{"compound": "initially clean Mo(110) with 7.2 Cl atoms added per nm²", "system": "recoil ejection of Cl from the surface, one trajectory with 4.51 eV imparted along the outward normal to the topmost atom, Cl, held to the surface by 3 Cl-Mo bonds, 0.84 nm² surface cell at 0 K", "method": "r2SCAN molecular dynamics", "remark": "the fragment may still share charge with the slab where its flight was stopped", "Cl kinetic energy perpendicular to the surface at 10.47 fs [eV]": 3.89, "Cl kinetic energy perpendicular to the surface at 22.95 fs [eV]": 2.87, "Cl kinetic energy perpendicular to the surface at 37.62 fs [eV]": 2.03, "Cl kinetic energy perpendicular to the surface at 51.96 fs [eV]": 1.52, "Cl kinetic energy perpendicular to the surface at 71.99 fs [eV]": 1.12, "Cl kinetic energy perpendicular to the surface at 94.9 fs [eV]": 0.89}